First-principles data

MoAu3 (space group Pmmn) / DFT (PBEsol) / incompressibility 201 GPa
K3F2Br (space group #71), +4.5% [100] uniaxial strain / DFT (PBEsol) / lowest q = 0 optical phonon frequency ν_opt (minus sign if imaginary) 44.10 1/cm / one-third of the trace of the high-frequency dielectric tensor 2.250 / n_avg (long-wavelength limit, mean over directions) 1.500
NiYSb (space group #216) / PET-OMat-S (machine-learned potential) / ΔEf -0.90 eV/atom
antiperovskite AlTi3C, +2.25% [110] uniaxial strain / SevenNet-l3i5 (machine-learned potential) / lowest q = 0 optical phonon frequency ν_opt (minus sign if imaginary) 156.1 1/cm
PtRuNi2Si2 (space group P4mm) / rev-vdW-DF2+SOC / DOS near EF (about ±0.2 eV) 0.716 states/eV per atom
SnZnNa2SeS3 (space group #8) / DFT (PBEsol) / shear sound speed (polycrystalline) 1.478 km/s / Debye characteristic temperature from elastic data 169.6 K
LaPdGe2Sn (space group I4mm) / DFT-LDA / calculated bandgap 0.00 eV
Li2Zn3Al (space group R-3m) / r2SCAN+D3(BJ) / DOS near EF (about ±0.2 eV) 0.251 states/eV per atom
Ti2Se3 (space group R-3c), +1% biaxial strain in the (0001) plane / LDA (VWN) / DOS near EF (about ±0.2 eV) 0.782 states/eV per atom
WTaSe3S (space group #6) / r2SCAN+D3(BJ) / DOS near EF (about ±0.4 eV) 0.464 states/eV per atom / highest Γ-point phonon frequency of the simulation cell 367.8 1/cm
ordered Hf0.25Ti0.75C (space group #65) / HSE06 hybrid DFT / DOS near EF (about ±0.2 eV) 0.097 states/eV per atom
MnCd2Te3 (space group #186) / DFT (PBEsol) (remark: not the ground state) / hole effective mass (harmonic mean over directions) 0.181 m_0 / G_VRH 12.66 GPa / E_Hill 34.51 GPa / elastic tensor component C11 60.62 GPa / elastic tensor component C12 36.04 GPa / elastic tensor component C13 29.14 GPa
PbGe4 (space group #160) / PET-OMat-S (machine-learned potential) / elastic tensor component C44 22.75 GPa / ν_VRH 0.270 / longitudinal wave velocity of the polycrystalline aggregate 3.621 km/s / shear sound speed (polycrystalline) 2.032 km/s / Debye characteristic temperature from elastic data 222.6 K
CuTiHf (space group #123) / r2SCAN meta-GGA / calculated bandgap 0.00 eV
ordered W0.5Mo0.5Si0.5Ge1.5 (space group #8) / HSEsol / calculated bandgap 0.00 eV
BiTlAg2Cl6 (space group #146), +3% biaxial strain parallel to (0001) / vdW-DF3-opt1 / strain energy 3.246 meV per atom / mean biaxial stress (tension positive) 0.685 GPa